Computed values

[r2SCAN+rVV10] slab model of the orthorhombic Pca21 HfO2 (001) surface (free-standing, 8 cation layers), c as polar axis, both surfaces F-substituted, each with 2 × (2 F for one O) per 26 Å², P+ and P− faces as cut (remark: not checked against measurements; the film left that phase as it relaxed, and what it became depends on the search): average bond length d_avg of F coordinated to 2 metal atoms at the surface with negative polarization charge = 2.10 Å, Bader charge averaged over F atoms bound to 2 cations on the face with negative polarization charge = -0.74 e, average bond length d_avg of O coordinated to 3 metal atoms at the surface with negative polarization charge = 2.06 Å, Bader charge averaged over O atoms bound to 3 cations on the face with negative polarization charge = -1.28 e
[r2SCAN+rVV10] slab model of the monoclinic Hf0.5Zr0.5O2 (-101) surface (P21/c, free-standing, 8 cation layers), ordering: alternating Hf/Zr planes, surface substitution: O → 2 F, substitutions per face per cell: 3, cell area: 35 Å² (remark: not checked against measurements): mean bond length of F bound to 2 cations (inside the film) = 2.20 Å, mean Bader charge of F bound to 2 cations (inside the film) = -0.79 e
[r2SCAN+rVV10] a free-standing (001) film of 6 cation layers cut from polar orthorhombic (Pca21) ZrO2, polar axis c, 1×2 cell, with 3 × (F⁻ added on the positive face and O replaced by F on the negative face) per 53 Å² cell (remark: not checked against measurements): average bond length d_avg of F coordinated to 2 metal atoms at the surface with negative polarization charge = 2.17 Å, Bader charge averaged over F atoms bound to 2 cations on the face with negative polarization charge = -0.76 e, average bond length d_avg of O coordinated to 2 metal atoms at the surface with negative polarization charge = 1.98 Å, Bader charge averaged over O atoms bound to 2 cations on the face with negative polarization charge = -1.23 e, average bond length d_avg of O coordinated to 3 metal atoms at the surface with negative polarization charge = 2.16 Å, Bader charge averaged over O atoms bound to 3 cations on the face with negative polarization charge = -1.33 e